DFT results

HSE06 predicts that the (010) surface of Ge5S2Se2Te (space group Cm) (3.9 Å film) has a computed minimum direct energy gap of 1.540 eV.
HSE06+D3 gives a free-standing 2D crystal of S7 Se3 Sn3 Zr2 (space group Cm) (N = 2 layers) a computed minimum direct energy gap of 1.875 eV.
HSE06 predicts that a (010)-oriented As1 Cs1 Pb1 surface (space group R3m) (15.3 Å thick) has a computed minimum direct energy gap of 1.016 eV.
HSE06 predicts that a (100)-oriented Al5 As3 Sb2 surface (space group Imm2) (8.3 Å thick) has a computed minimum direct energy gap of 1.643 eV.